Simulation summary

Ba2CaIn3Sn4 (space group P-4m2) was studied in r2SCAN, where its computed band gap equals 0.00 eV.

Within r2SCAN, double perovskite OsSm2LiO6 is found to have an elastic tensor component C46 of 5.7 GPa.